DFT results

Crystal  Symmetry  Method  Remark  Result
In0.875Al0.125P/MgS0.8125Te0.1875 on InP(110)  -  HSE06 + spin-orbit coupling  -  valence band offset (In₀.₈₇₅Al₀.₁₂₅P relative to MgS₀.₈₁₂₅Te₀.₁₈₇₅) 0.814 eV; theoretical bandgap of In₀.₈₇₅Al₀.₁₂₅P 1.54 eV; theoretical bandgap of MgS₀.₈₁₂₅Te₀.₁₈₇₅ 3.04 eV
hexagonal WC (101̄0) on top of orthorhombic LiC (101)  -  r2SCAN+rVV10 with HSE06 band edges  this method failed a lab check: a barrier's change between two metals on one substrate  n-SBH 3.09 eV; p-SBH 1.56 eV
Fm-3m ZrN(100) on Fm-3m RbCl(100), fit 2  -  r2SCAN+rVV10  -  minimum interfacial distance 3.08 Å; interface dipole 0.895 eV
monoclinic Y₅ZrN₆  C2/m  r2SCAN  -  Young's modulus of elasticity 330 GPa
In0.0625Ga0.9375Sb/InAs0.75Sb0.25 on InAs(001)  -  HSE06 + spin-orbit coupling  -  conduction band offset (InAs₀.₇₅Sb₀.₂₅ relative to In₀.₀₆₂₅Ga₀.₉₃₇₅Sb) -0.794 eV; valence band offset (In₀.₀₆₂₅Ga₀.₉₃₇₅Sb relative to InAs₀.₇₅Sb₀.₂₅) 0.340 eV; theoretical bandgap of In₀.₀₆₂₅Ga₀.₉₃₇₅Sb 0.516 eV; theoretical bandgap of InAs₀.₇₅Sb₀.₂₅ 0.0625 eV
tetragonal VNi₃ (001)/cubic LaAlO₃ (100) interface, lattice match 2  -  r2SCAN+rVV10  this method failed a lab check: work of separation  ideal work of separation (W_sep) 2.12 J m⁻²
PdGe/CdTe (110) contact  -  r2SCAN with HSE06 band edges  this method failed a lab check: a barrier's change between two contacts on one III–V crystal; this method failed a lab check: a barrier's change between two nitrides or other such compounds on Si or Ge  n-SBH 0.164 eV; p-SBH 1.08 eV
interface of Ge₀.₉₀₆₂₅Si₀.₀₉₃₇₅ with Cd₀.₃₁₂₅Zn₀.₆₈₇₅S, strained to Ge (110)  -  HSE06 + spin-orbit coupling  this method failed a lab check: barrier for electrons  conduction band offset (Cd0.3125Zn0.6875S relative to Ge0.90625Si0.09375) -0.162 eV